First-principles data

Crystal & Symmetry & Functional & Bulk modulus [GPa] \\
\hline
SSeSi & I2$_1$2$_1$2$_1$ & r²SCAN & 27 \\
Ge$_4$S$_2$SeTe & Cm & PET-OMAD-S (machine-learned potential) & 42 \\
SeTe$_3$Zn$_4$ & P4/mmm & LDA & 71 \\
LiSSeY & R3m & HISS & 48 \\
BaCs$_2$SSe$_3$Zn$_2$ & Cm & PBEsol & 18 \\
Mg5ZnSSe2Te3 & Pm & PBEsol & 43 \\
ScNbO4 & C2/m & SevenNet-l3i5 (machine-learned potential) & 149 \\
Rb3AsO4 & P63 & HSE06 & 9 \\